r2SCAN on HSE06 geometries predicts that a substitutional Si impurity at the Hf site in monoclinic HfO<sub>2</sub> (charge -1, spin 1/2, about C1 symmetry, nucleus: O with 3 Hf at 2.07 to 2.13 Å, 2.76 Å from the atom with the most spin) has an e²qQ/h for ¹⁷O of 0.89 MHz and a spin-up minus spin-down electron count in the atom's Voronoi cell of 0.050 electrons.
PBE0-D3(BJ)//ωB97X-D3(BJ) gives the gas-phase dissociation HfCl(OMe)2 → HfCl(OMe) + OCH3 (remark: not checked against measurements; the spin-orbit correction may lower a closed shell slightly too much) a bond dissociation energy at 0 K of 5.07 eV.
transition-state theory on r2SCAN+rVV10 predicts that SiHCl3 adsorbed on bare (100)-oriented Ge surface reconstructed into a p(2×2) pattern of tilted dimers (slab cell with a surface area of 1.28 nm²) has an Arrhenius desorption activation energy of the intact molecule at 250 °C of 0.37 eV, a log10 of the prefactor of molecular desorption in s⁻¹ at 250 °C of 16.0, a log10(k<sub>des</sub>/s⁻¹) for molecular desorption at 150 °C of 11.5, a log10(k<sub>des</sub>/s⁻¹) for molecular desorption at 250 °C of 12.4 and a log10(k<sub>des</sub>/s⁻¹) for molecular desorption at 350 °C of 12.9.
PBEsol + Boltzmann transport with a constant relaxation time predicts that ZrRhSn (P-62c, no. 190) (structure optimized with r2SCAN) (remark: the same calculation in r2SCAN missed its lab check on Hall coefficients for a constant mean free path; so anisotropic that a polycrystal's value can lie far from the mean) has a low-field Hall coefficient R<sub>0</sub> for H ∥ a at T = 295 K of -8.06 ×10⁻¹⁰ m³/C, an initial slope dρ_H/dB of the ordinary Hall resistivity at 295 K for B ∥ c (negative if electron-like) of -1.45 ×10⁻¹⁰ m³/C and a direction-averaged ordinary low-field Hall coefficient R<sub>H</sub> at 295 K (negative for electrons) of -5.86 ×10⁻¹⁰ m³/C.
r2SCAN-D4//PBE0-D3(BJ) predicts that the gas-phase reaction IrCl3 → IrCl2 + Cl (remark: not checked against measurements; spin-orbit coupling is treated only roughly) has a bond dissociation energy at 298 K (as an enthalpy) of 264.8 kJ mol⁻¹.
DD-RSH-CAM predicts that a substitutional Fe impurity at the Si site in α-Si<sub>3</sub>N<sub>4</sub> (substitutional on Wyckoff letter c (multiplicity 6), nitrogen coordination number 4, mean neighbour distance 1.74 Å) has a r<sub>min</sub>(Fe–N), charge state q = -1 of 1.89 Å, a Δr(Fe) from the lattice site, q = -1 of 0.07 Å, a r<sub>min</sub>(Fe–N), charge state q = -2 of 1.95 Å and a Δr(Fe) from the lattice site, q = -2 of 0.09 Å.
r2SCAN+rVV10 predicts that initially bare NiSi(010), in the setting Pnma, whose b is the shortest axis, after adsorbing 10.6 Cl per nm² (1.13 nm² cell) (remark: a rebuilt layer, which a real surface needn't reach; the starting surface has a lower form) has a mean Bader charge of added Cl bonded to 1 Si of -0.75 e and a d(Cl-Si), mean for added Cl bonded to 1 Si of 2.073 Å.
GGA-PBEsol predicts that polar orthorhombic (Pca21) ZrO2 with La on 6.25% of the cation sites and compensating vacancies on 1.56% of the O sites, with the dopants filling adjacent cation planes in turn, normal to the polar phase's b axis (stress-free, Zr30La2O63 cell, single domain, axis 1 the long one and 3 along the polarization as counted from fluorite) (remark: not checked against measurements) has a d33 piezoelectric coefficient of -3.0 pm/V, a d31 piezoelectric coefficient of -3.2 pm/V, a d32 piezoelectric coefficient of -2.4 pm/V, a d15 piezoelectric coefficient of -5.0 pm/V, a d24 piezoelectric coefficient of 9.7 pm/V and a thin-film piezoelectric coefficient d33,f along c, substrate-clamped of -4.88 pm/V.
r²SCAN gives a Zn atom (neighbours O at 1.88, 1.90, 2.06 and 2.09 Å; H at 2.04 Å; nearest metal Zn at 2.76 Å; 2.04 Å from the defect) at interstitial H (charge 0; as H on metal; nearest metals Zn at 1.7 Å, Zn at 2.0 Å, In at 2.9 Å, In at 3.0 Å and In at 3.2 Å) in non-crystalline In–Ga–Zn oxide with [In]:[Ga]:[Zn] = 3:1:1 (remark: a learned potential made the glass; the structure isn't a minimum in HSE06; the isotropic part lacks core polarization; this form is never the stable one in HSE06) a zinc-67 isotropic hyperfine constant of -24.8 MHz, a zinc-67 principal hyperfine parameter A of smallest magnitude of -21.2 MHz, a principal ⁶⁷Zn hyperfine coupling constant of intermediate magnitude of -24.1 MHz and a principal ⁶⁷Zn hyperfine coupling constant of largest magnitude of -29.0 MHz.
transition-state theory with Eckart tunneling on PBE0-D3(BJ)//ωB97X-D3(BJ) predicts that the gas-phase ligand-exchange reaction SiCl<sub>4</sub> + Al(CH<sub>3</sub>)<sub>3</sub> → SiCl<sub>3</sub>CH<sub>3</sub> + Al(CH<sub>3</sub>)<sub>2</sub>Cl (remark: not checked against measurements) has a log10(k<sub>∞</sub>/cm³ molecule⁻¹ s⁻¹) at 100 °C of -24.6, a log10(k<sub>∞</sub>/cm³ molecule⁻¹ s⁻¹) at 200 °C of -22.6, a log10(k<sub>∞</sub>/cm³ molecule⁻¹ s⁻¹) at 300 °C of -21.2 and a log10(k<sub>∞</sub>/cm³ molecule⁻¹ s⁻¹) at 400 °C of -20.2.
HSE06-D3(BJ)//r2SCAN+rVV10 predicts that the reaction Ga* + F* + Sn(acac)2(g) → Ga(acac)* + SnF(acac)(g) at a top Ga atom (originally bonded to 5 F) on GaF<sub>3</sub>(01-12) at its fivefold site (A = 2.01 nm² per surface cell) (remark: not checked against measurements) has a reaction energy ΔE for taking up the ligand of -1.39 eV.
r2SCAN+rVV10 predicts that an unsupported 5-cation-layer ZrO<sub>2</sub> (111) slab cleaved from the monoclinic P21/c phase (O → 2 F substitution, 4 per 49 Å² on each side) (remark: not checked against measurements) has a mean QTAIM charge of the cations in cation plane 1 from the surface (top and bottom averaged) of 2.76 e, a mean QTAIM charge of the cations in cation plane 2 from the surface (top and bottom averaged) of 2.67 e and a mean QTAIM charge of the cations in cation plane 3 from the surface (top and bottom averaged) of 2.67 e.